According to DFT (r2SCAN), MnB3 (C2/m) has a net magnetization of 0.0 μ_B/atom. At the r2SCAN+rVV10 level, Y₃O₃BrF₂ (P-3m1, no. 164) shows a net magnetization of 0.0 μ_B/atom. According to r2SCAN+rVV10, K₃Al₅Te₈ (C2, no. 5) has a net magnetization of 0.0 μ_B/atom. At the HSEsol level, Cs₁₆Ag₇In₈BrCl₄₈ (I4/mmm, no. 139) shows a net magnetization of 0.0 μ_B/atom. According to DFT (r2SCAN), W₈OsSi₁₈ (I4/mmm, no. 139) has a net magnetization of 0.0 μ_B/atom. At the DFT (r2SCAN) level, AgOs₂S₂Cl (I4/mmm, no. 139) shows a net magnetization of 0.0 μ_B/atom. According to DFT-PBEsol, Hf₃MnCu₃Be₂ (P-62m, no. 189) has a net magnetization of 0.0 μ_B/atom. At the DFT (r2SCAN) level, Sr₄Ca₂Pb₂Mg₃NiW₄O₂₄ (P-1, no. 2) (remark: the magnetic order is undecided) shows a net magnetization of 0.1 μ_B/atom. At the r2SCAN+rVV10 level, Cs₃Ba₂TaO₆ (C2/m, no. 12) shows a net magnetization of 0.0 μ_B/atom. According to DFT (r2SCAN), Pt7Ge (Fm-3m) has a net magnetization of 0.0 μ_B/atom. According to DFT (r2SCAN), YAlO3 (Ia-3) has a net magnetization of 0.0 μ_B/atom. At the DFT (r2SCAN) level, Th₃MnSi₅ (Fdd2, no. 43) shows a net magnetization of 0.0 μ_B/atom. According to revTPSS, Pd₂Cu (P-3m1, no. 164) has a net magnetization of 0.0 μ_B/atom. At the DFT (r2SCAN) level, Ni₃CdB₂ (C2/m, no. 12) shows a net magnetization of 0.0 μ_B/atom. At the DFT (r2SCAN) level, Ba₈Sr₇Eu(O₂)₁₆ (P1, no. 1) (remark: the magnetic order is undecided) shows a net magnetization of 0.1 μ_B/atom. At the DFT (r2SCAN) level, Ba5V3O12F (P63/m) shows a net magnetization of 0.0 μ_B/atom.